Computed values

According to transition-state theory on HSE06-D3(BJ)//r2SCAN+rVV10, the etch step (*Ge)(*Si)(*SiH)SiH + HCl(g) → (*Ge)(*SiH)SiHCl + *SiH (HCl breaking the Si-Si back bond; Ge in place of one of the site's Si neighbours) on Si(100)-(2×1), with one H on each dimer atom (1.18 nm² cell) (remark: r2SCAN+rVV10 missed its lab check on barriers; a higher saddle may lie on the way; other bonds change too) has a log10 of the reaction rate per free site (s⁻¹) from the gas at 1 Torr and 25 °C of -21.2, a log10 of the reaction rate per free site (s⁻¹) from the gas at 1 Torr and 250 °C of -10.7, a log10 of the reaction rate per free site (s⁻¹) from the gas at 1 Torr and 600 °C of -5.0, a log10(k/s⁻¹) from the adsorbed state at 25 °C of -15.4 and a log10(k/s⁻¹) from the adsorbed state at 250 °C of -3.6.